Computed values

According to ωB97M-V//ωB97X-D3(BJ), gaseous Ta(NMe2) (name: (dimethylamido)tantalum) has a weight of Ta-centered 5d orbitals in the relaxed anion's excess-electron orbital of 98 % and an RMS orbital radius of the additional electron in the relaxed negative ion of 1.5 Å. At the HSE06 level, B(Si) in beta-trisilicon tetranitride (#176) (charge 0, spin 1/2, about Cs symmetry, nucleus: Si with 4 N at 1.73 to 1.74 Å, 3.41 Å from the atom with the most spin, mean of 4 alike) (remark: the isotropic part lacks core polarization) shows a ²⁹Si A-tensor principal component of least magnitude of 2.82 MHz, a median-magnitude eigenvalue of A(²⁹Si) of 4.18 MHz and a ²⁹Si A-tensor eigenvalue of greatest magnitude of 4.31 MHz.